Simulation summary

r²SCAN+SOC run on Y3AuAl3Ge2 (#189), (10-10) slab, thickness t = 18.1 Å (remark: doubtful: it includes the strain energy of another functional's geometry) finished: surface energy σ = 1.0 J/m2
DFT-HSE06 run on MgZr2Mo (#123), (1 1 0) slab, thickness t = 4.8 Å (remark: doubtful: it includes the strain energy of another functional's geometry) finished: surface energy σ = 1.7 J/m2
rMS-RPBEl run on ScTiCo2 (#123), (1 1 0) slab, thickness t = 8.4 Å (remark: doubtful: it includes the strain energy of another functional's geometry) finished: surface energy σ = 2.0 J/m2
vdW-DF3-opt1 run on calcium pyroniobate (Ca2Nb2O7) (#12), (1 1 0) slab, thickness t = 16.4 Å (remark: doubtful: it includes the strain energy of another functional's geometry) finished: surface energy σ = 0.9 J/m2
r²SCAN+SOC run on BaSbAs (#11), (0 1 0) slab, thickness t = 8.5 Å (remark: doubtful: it includes the strain energy of another functional's geometry) finished: surface energy σ = 0.4 J/m2
DFT (LDA) run on rutile hafnia, (0 0 1) slab, thickness t = 9.6 Å (remark: doubtful: it includes the strain energy of another functional's geometry) finished: surface energy σ = 2.1 J/m2
DFT-PBEsol run on Rh5Cu (#123), (1 0 1) slab, thickness t = 10.4 Å finished: surface energy σ = 2.6 J/m2
DFT-PBEsol run on Ca3Pd2In3Ge (#189), (10-10) slab, thickness t = 6.6 Å finished: surface energy σ = 1.0 J/m2